Q: What does r2SCAN give for LaGeBO5 (#144)?
A: The ionisation energy of a hydrogen-like donor is 103.74 meV, the effective Bohr radius of a hydrogenic donor is 6.3 Å and the total (electronic + ionic) dielectric constant ε0 for screening of a point charge is 11.5.

Task: estimate the r2SCAN result for Ca3SnSe4 (I4132).
Answer: ionisation energy of a hydrogen-like donor 13.22 meV, effective Bohr radius of a hydrogenic donor 21.1 Å and total (electronic + ionic) dielectric constant ε0 for screening of a point charge 25.7

Q: What does r2SCAN give for CaSbAsO6 (#149)?
A: The ionisation energy of a hydrogen-like donor is 94.54 meV, the effective Bohr radius of a hydrogenic donor is 8.2 Å and the total (electronic + ionic) dielectric constant ε0 for screening of a point charge is 9.4.

Task: estimate the r2SCAN result for Sr2CaTeO6 (#148).
Answer: ionisation energy of a hydrogen-like donor 47.95 meV, effective Bohr radius of a hydrogenic donor 9.9 Å and total (electronic + ionic) dielectric constant ε0 for screening of a point charge 15.5

Task: estimate the r2SCAN result for K2HfTeO6 (#225).
Answer: ionisation energy of a hydrogen-like donor 33.04 meV, effective Bohr radius of a hydrogenic donor 13.8 Å and total (electronic + ionic) dielectric constant ε0 for screening of a point charge 15.6

Task: estimate the r2SCAN result for Ra2SrTeO6 (#225).
Answer: ionisation energy of a hydrogen-like donor 26.25 meV, effective Bohr radius of a hydrogenic donor 15.8 Å and total (electronic + ionic) dielectric constant ε0 for screening of a point charge 17.4

Q: What does r2SCAN give for LiBaAl4O6N (#186)?
A: The ionisation energy of a hydrogen-like donor is 75.09 meV, the effective Bohr radius of a hydrogenic donor is 7.8 Å and the total (electronic + ionic) dielectric constant ε0 for screening of a point charge is 13.1.

Task: estimate the r2SCAN+rVV10 result for Cd4P2Cl3 (#205).
Answer: ionisation energy of a hydrogen-like donor 56.17 meV, effective Bohr radius of a hydrogenic donor 11.9 Å and total (electronic + ionic) dielectric constant ε0 for screening of a point charge 11.1

Task: estimate the r2SCAN result for ilmenite-type MgGeO3 (#148).
Answer: ionisation energy of a hydrogen-like donor 60.97 meV, effective Bohr radius of a hydrogenic donor 11.5 Å and total (electronic + ionic) dielectric constant ε0 for screening of a point charge 10.2

Task: estimate the r2SCAN result for Zr5Sn13O36 (P-1).
Answer: ionisation energy of a hydrogen-like donor 26.25 meV and effective Bohr radius of a hydrogenic donor 18.0 Å

Task: estimate the r2SCAN result for β-GaO(OH) (#31).
Answer: ionisation energy of a hydrogen-like donor 38.83 meV, effective Bohr radius of a hydrogenic donor 15.6 Å and total (electronic + ionic) dielectric constant ε0 for screening of a point charge 11.8

Task: estimate the r2SCAN result for Mg4ZnO5 (I4/m).
Answer: ionisation energy of a hydrogen-like donor 46.92 meV, effective Bohr radius of a hydrogenic donor 12.9 Å and total (electronic + ionic) dielectric constant ε0 for screening of a point charge 11.7

Q: What does r2SCAN give for SrGeO3 (#221)?
A: The ionisation energy of a hydrogen-like donor is 7.14 meV, the effective Bohr radius of a hydrogenic donor is 49.8 Å and the total (electronic + ionic) dielectric constant ε0 for screening of a point charge is 20.4.

Q: What does r2SCAN give for AlHO (#139)?
A: The ionisation energy of a hydrogen-like donor is 93.24 meV, the effective Bohr radius of a hydrogenic donor is 8.9 Å and the total (electronic + ionic) dielectric constant ε0 for screening of a point charge is 8.6.

Task: estimate the r2SCAN result for the rubidium scandium indium oxide Rb2ScInO4 (#164).
Answer: ionisation energy of a hydrogen-like donor 55.96 meV, effective Bohr radius of a hydrogenic donor 9.3 Å and total (electronic + ionic) dielectric constant ε0 for screening of a point charge 13.9

Task: estimate the LDA result for the cadmium scandium oxide CdSc2O4 (#227).
Answer: ionisation energy of a hydrogen-like donor 25.55 meV, effective Bohr radius of a hydrogenic donor 17.8 Å and total (electronic + ionic) dielectric constant ε0 for screening of a point charge 15.7

Task: estimate the r2SCAN result for rhombohedral BaTiO3.
Answer: ionisation energy of a hydrogen-like donor 34.28 meV, effective Bohr radius of a hydrogenic donor 5.4 Å and total (electronic + ionic) dielectric constant ε0 for screening of a point charge 37.5

Q: What does r2SCAN give for PbZrO3 (Pbam)?
A: The ionisation energy of a hydrogen-like donor is 0.930 meV, the effective Bohr radius of a hydrogenic donor is 86.9 Å and the total (electronic + ionic) dielectric constant ε0 for screening of a point charge is 91.8.

Task: estimate the r2SCAN result for monoclinic GaAlO3.
Answer: ionisation energy of a hydrogen-like donor 67.99 meV, effective Bohr radius of a hydrogenic donor 11.1 Å and total (electronic + ionic) dielectric constant ε0 for screening of a point charge 9.5

Task: estimate the r2SCAN result for Ba3Si6O12N2 (#147).
Answer: ionisation energy of a hydrogen-like donor 124.16 meV, effective Bohr radius of a hydrogenic donor 6.5 Å and total (electronic + ionic) dielectric constant ε0 for screening of a point charge 9.7

Task: estimate the r2SCAN result for the potassium lanthanum indium oxide K3La2InO6 (#12).
Answer: ionisation energy of a hydrogen-like donor 41.75 meV, effective Bohr radius of a hydrogenic donor 10.7 Å and total (electronic + ionic) dielectric constant ε0 for screening of a point charge 16.1

Q: What does r2SCAN give for the scandium indium oxide ScInO3 (#161)?
A: The ionisation energy of a hydrogen-like donor is 29.12 meV, the effective Bohr radius of a hydrogenic donor is 15.8 Å and the total (electronic + ionic) dielectric constant ε0 for screening of a point charge is 15.5.

Q: What does LDA give for Ba5Cd4Zn6O15 (C2/m)?
A: The ionisation energy of a hydrogen-like donor is 2.65 meV, the effective Bohr radius of a hydrogenic donor is 63.3 Å and the total (electronic + ionic) dielectric constant ε0 for screening of a point charge is 44.8.

Task: estimate the r2SCAN result for the sodium lutetium oxide NaLuO2 (#12).
Answer: ionisation energy of a hydrogen-like donor 30.96 meV, effective Bohr radius of a hydrogenic donor 14.6 Å and total (electronic + ionic) dielectric constant ε0 for screening of a point charge 15.8

Task: estimate the r2SCAN result for CdSiO3 (#148).
Answer: ionisation energy of a hydrogen-like donor 42.94 meV, effective Bohr radius of a hydrogenic donor 14.4 Å and total (electronic + ionic) dielectric constant ε0 for screening of a point charge 11.6